DFT results

Within r2SCAN+rVV10, the reaction [C2H3O2]* + Hf(MeCp)2Me2 → Me* + [C2H3O2]Hf(MeCp)2Me (Hf(MeCp)2Me2 = dimethylbis(methylcyclopentadienyl)hafnium) at a full inhibitor layer of acetic acid (bound by AcOH + NH2* → C2H3O2* + NH3; 4.3 per nm²) on amorphous Si3N4 with 4.3 NH2 and 4.3 NH per nm² (1.16 nm² cell) (remark: not checked against measurements; its edge-sharing tetrahedra may be unusually reactive; one patch of a glass that a learned potential made; the slab has a lower form) is found to have a reaction energy with the products still adsorbed, referenced to the separated reactants of -1.62 eV and a net reaction energy with reactants and products at infinite separation of -0.69 eV.

Within RPBE//rev-vdW-DF2, the elementary step CHNC(CH3)NC* + * → CNC(CH3)NC* + H* on Ru(0001) (remark: not checked against measurements) is found to have a reaction energy with each species adsorbed separately of -0.37 eV.

dissociation of surface-bound cyclo[CH(SiI)CHCHCHCH] into cyclo[CH(Si)CHCHCHCH]* and I* on CoSi2(111) terminated by Si was studied in RPBE//rev-vdW-DF2 (remark: not checked against measurements), where its reaction energy with each species adsorbed separately equals -0.79 eV.

Within r2SCAN+rVV10//rev-vdW-DF2, the dissociation of adsorbed Al(N(CH3)3) into Al* and N(CH3)3* on W(110) (remark: this method puts whole depositions too far uphill) is found to have a reaction energy with each species adsorbed separately of 0.40 eV.

the reaction Mo(NH2)F* → Mo(HF)(NH)* on Mo/N-terminated β-Mo2N(001) was studied in RPBE//rev-vdW-DF2 (remark: this method puts whole depositions too far uphill), where its reaction energy with each species adsorbed separately equals 2.08 eV.

Within RPBE//r2SCAN+rVV10, the reaction MoCl5 → MoCl4* + Cl* on clean NiAl (110) facet (0.92 nm² surface unit cell) (remark: not checked against measurements) is found to have a reaction energy from the separated reactants to the adsorbed products, with the surface annealed of -1.51 eV.

the reaction tmeda* → CH3N(CH2)CH2CH2N(CH3)CH3* + H* on Ni/Si-terminated NiSi(111) (tmeda: tetramethylethylenediamine) was studied in optB88-vdW//rev-vdW-DF2 (remark: not checked against measurements), where its reaction energy with each species adsorbed separately equals -0.36 eV.

Within optB88-vdW//rev-vdW-DF2, the fragmentation of adsorbed CH3OH into CH3 and OH adspecies on Al-terminated RuAl(100) (remark: not checked against measurements) is found to have a reaction energy with each species adsorbed separately of -1.80 eV.

Within optB88-vdW//rev-vdW-DF2, the bond-breaking step that turns adsorbed CH2CH into adsorbed CH2C plus hydrogen adatom on N/Ti-terminated TiN(100) (remark: not checked against measurements) is found to have a reaction energy with each species adsorbed separately of 0.88 eV.

The reaction O-H* + Ru(EtCp)(NC4H4) → O-Ru(EtCp)* + pyrrole (Ru(EtCp)(NC4H4) = (ethylcyclopentadienyl)(pyrrolyl)ruthenium) at a full inhibitor layer of acetic acid (bound by AcOH + OH* → C2H3O2* + H2O; 0.7 per nm²) on model SiOCH: methylated a-SiO2, 2.8 Si-CH3 nm⁻², 1.4 OH nm⁻² (1.45 nm² surface unit cell) was studied in optB88-vdW//r2SCAN+rVV10 (remark: not checked against measurements; one patch of a glass that a learned potential made; the slab may have a lower form), where its reaction energy with the products still adsorbed, referenced to the separated reactants equals 0.03 eV and its net reaction energy with reactants and products at infinite separation equals 1.06 eV.

surface decomposition of CHNH2* to CHNH* + H* on the Si termination of NbSi2(10-12) was studied in rev-vdW-DF2 (remark: not checked against measurements; the surface itself rearranges), where its reaction energy with each species adsorbed separately equals -0.37 eV.

Within rev-vdW-DF2//r2SCAN+rVV10, the ligand transfer F* + AlCl(CH3)2 → Cl* + AlF(CH3)2, which hands Cl to a top Al atom (originally bonded to 3 O and 3 F) on fluorinated α-Al2O3(0001), with 15.3 F per nm² (1.37 nm² cell) (remark: not checked against measurements; a surface atom is also pulled from its site) is found to have a reaction energy from the separated reactants to the adsorbed products, before desorption of 0.62 eV.

the conversion of Ta(NH2)I3* to Ta(HI)(NH)I2* on N-terminated ε-TaN(10-11) was studied in optB88-vdW//rev-vdW-DF2 (remark: this method puts whole depositions too far uphill), where its reaction energy with each species adsorbed separately equals 1.58 eV.

the reaction Al(CH3CH(CH3)O)(N(CH3)2)2* → Al(N(CH3)2)2* + CH3CH(CH3)O* on Al-terminated Al3Ti(110) was studied in optB88-vdW//rev-vdW-DF2 (remark: this method puts whole depositions too far uphill), where its reaction energy with each species adsorbed separately equals 0.06 eV.

the reaction Co(Cp)* + H* → Co* + CpH* on Co(0001) was studied in rev-vdW-DF2 (remark: this method puts whole depositions too far uphill), where its reaction energy with each species adsorbed separately equals 0.70 eV.

The reaction O-H* + Hf(NMe2)4 → O-Hf(NMe2)3* + HNMe2 (Hf(NMe2)4 = tetrakis(dimethylamido)hafnium) at a full inhibitor layer of acetylacetone (enol) (bound by Hacac + OH* → C5H7O2* + H2O; 3.3 per nm²) on amorphous HfO2 with 6.7 OH/nm² (1.19 nm² surface unit cell) was studied in r2SCAN+rVV10 (remark: not checked against measurements; a surface atom is drawn up, over an unknown barrier; one patch of a glass that a learned potential made), where its reaction energy with the products still adsorbed, referenced to the separated reactants equals 0.39 eV and its net reaction energy with reactants and products at infinite separation equals 0.60 eV.

Within RPBE//r2SCAN+rVV10, the reaction Et* → CH2=CH2* + H* (ligand's decomposition on a metal; following C2H6 → Et* + H) on pristine Cu(111) surface (surface cell area 0.88 nm²) (remark: not checked against measurements) is found to have a Δ_rE of 0.37 eV and an energy of reaction to the product, lowest-energy site found of 0.19 eV.

the reaction Ni(tmeda)* → Ni(CH3N(CH3)CH2CHN(CH3)CH3)* + H* on Si-terminated NiSi2(111) (tmeda: tetramethylethylenediamine) was studied in RPBE//rev-vdW-DF2 (remark: this method puts whole depositions too far uphill), where its reaction energy with each species adsorbed separately equals 0.30 eV.

Within optB88-vdW//rev-vdW-DF2, the reaction BH3* + Cl* → BH2* + HCl* on Rh(111) precovered with 4.0 Cl per nm² (1.01 nm² surface supercell) (remark: not checked against measurements; an adsorbed state may be short-lived) is found to have a reaction energy with each species adsorbed separately of 0.94 eV.

CH3C(O)2CHC(C)O* + O* -> CH3C(O)2CC(C)O* + OH* on Mo (110) was studied in optB88-vdW//rev-vdW-DF2 (remark: not checked against measurements), where its reaction energy with each species adsorbed separately equals 1.41 eV.

AlClI3* → AlI3* + Cl* on the Al-terminated θ-CuAl2(001) surface was studied in r2SCAN+rVV10//rev-vdW-DF2 (remark: this method puts whole depositions too far uphill; an adsorbate has partly split), where its reaction energy with each species adsorbed separately equals -0.11 eV.

The etch step (*Si)GeCl3 + H(g) → *Si• + GeHCl3(g) (H• breaking the last Ge-Si back bond, from the Ge side) on Si(111):H with one H per top Si (surface unit cell of 1.15 nm²) was studied in r2SCAN+rVV10 (remark: not checked against measurements; its electronic state is in doubt), where its reaction energy from the separated reactants to the adsorbed products, before desorption equals -0.86 eV and its product desorption energy equals 0.31 eV.

the bond-breaking step that turns adsorbed Al(CH3)ClF into adsorbed Al(CH3)F plus chlorine adatom on Al/Rh-terminated RhAl(110) was studied in rev-vdW-DF2 (remark: this method puts whole depositions too far uphill), where its reaction energy with each species adsorbed separately equals -0.05 eV.

Within r2SCAN on r2SCAN+rVV10 geometries, the reaction Al-O + NH3 → Al-NH2 + H-O of one molecule with one Al-O bond in HfAl2O5 (amorphous) (mean value for 3 representative bonds) (remark: the same calculation in r2SCAN+rVV10 missed its lab check on reaction energies; a learned potential made the glass; the search is unsure in glasses with a metal; at some sites the attacked bond doesn't fully break) is found to have a reaction energy relative to the gas-phase molecule and the pristine glass (negative = exothermic) of 1.88 eV.

CH3CHCH2* → CH3CHCH* + H* on the Si-terminated C54-TiSi2(111) surface was studied in RPBE//rev-vdW-DF2 (remark: not checked against measurements), where its reaction energy with each species adsorbed separately equals 0.12 eV.

Within rev-vdW-DF2, the reaction CCC* → C2* + C* on Al/Co-terminated CoAl(110) (remark: not checked against measurements; the program warned about an electronic state) is found to have a reaction energy with each species adsorbed separately of 0.11 eV.

the reaction SiI2N(C(CH3)(NCH3))(CH3)* → SiIN(C(CH3)(NCH3))(CH3)* + I* on Sc/Si-terminated ScSi(010) (axes c < a < b) was studied in r2SCAN+rVV10//rev-vdW-DF2 (remark: not checked against measurements; the program warned about an electronic state), where its reaction energy with each species adsorbed separately equals -2.07 eV.

the reaction IrO(Me-amd)* → Ir(Me-amd)* + O* on Ir(111) (Me-amd: N,N'-dimethylacetamidinate) was studied in RPBE//rev-vdW-DF2 (remark: this method puts whole depositions too far uphill), where its reaction energy with each species adsorbed separately equals -0.17 eV.

Within r2SCAN+rVV10//rev-vdW-DF2, the reaction W(N(CH3)2)* + H* → W* + HN(CH3)2* on Si-terminated tetragonal WSi2(112) (remark: this method puts whole depositions too far uphill) is found to have a reaction energy with each species adsorbed separately of 1.16 eV.

Within r2SCAN+rVV10//rev-vdW-DF2, dissociation of cyclic CH(SiH3)CHCHCHCH* into (Cp)* + SiH3* on Co/Si-terminated CoSi(100) (remark: not checked against measurements; the slab's lower magnetic state isn't used) is found to have a reaction energy with each species adsorbed separately of -0.37 eV.

the CH2CHCH2* → CH2CH* + CH2* step on the Si-terminated PtSi(011) surface, indexed with b < a < c was studied in r2SCAN+rVV10//rev-vdW-DF2 (remark: not checked against measurements), where its reaction energy with each species adsorbed separately equals 0.88 eV.

Within rev-vdW-DF2, the elementary step CH2NH* + * → CHNH* + H* on Pt(111) (remark: not checked against measurements) is found to have a reaction energy with each species adsorbed separately of -0.19 eV.